Calculations on the reaction Hhfac* → hfac* + H* on Al/Cu-terminated η2-CuAl(001) (axes b < c < a) (Hhfac: hexafluoroacetylacetone (enol), hfac: hexafluoroacetylacetonate) with r²SCAN+rVV10//rev-vdW-DF2 (remark: the same calculation in rev-vdW-DF2 missed its lab check; the surface itself rearranges) yield a forward activation barrier from the adsorbed reactant of 0.78 eV and a TS energy vs. gas-phase reactant of -2.44 eV.